DFT results

According to r2SCAN+rVV10, KSbCl6 (space group C2/c) has an average on-site IFC (K) of 27 N/m, an average on-site IFC (Sb) of 330 N/m and an average on-site IFC (Cl) of 84 N/m.
At the r2SCAN level, GaCrV3Se8 (space group #160) (absolute temperature 300 K) shows a lattice contribution to the thermal conductivity of 5.9 W/m-K, a kL (no isotope scattering) of 6.0 W/m-K, a κ_lat (grain size 100 nm) of 2.9 W/m-K, a lattice thermal diffusivity of 3.2 mm²/s, a constant-volume heat capacity of 1.82 MJ/(m³ K) and a heat-capacity-weighted phonon–phonon linewidth in per cent of frequency of 1.1.
At the r2SCAN level, alpha-quartz-type gallium arsenate (absolute temperature 600 K) shows a lattice contribution to the thermal conductivity of 2.0 W/m-K, a kL (no isotope scattering) of 2.0 W/m-K, a κ_lat (grain size 100 nm) of 1.7 W/m-K, a lattice thermal diffusivity of 0.73 mm²/s, a constant-volume heat capacity of 2.69 MJ/(m³ K) and a heat-capacity-weighted phonon–phonon linewidth in per cent of frequency of 5.6.
According to r2SCAN, Zn2GeSiP4 (space group #82) (remark: without LO-TO splitting) has a highest Γ-point phonon frequency of 473 cm⁻¹.